* wurtzite GaN, complex formed by a substitutional Ca impurity at the Ga site and a F interstitial defect, charge -1, spin 1/2, about C1 symmetry, nucleus: Ga with 4 N at 1.89 to 1.94 Å, 1.89 Å from the atom with the most spin: PBEsol on HSE06 geometries quadrupole coupling eQVzz/h of ⁶⁹Ga 17.1 MHz, net spin on the atom (in its Voronoi cell) 0.003 electrons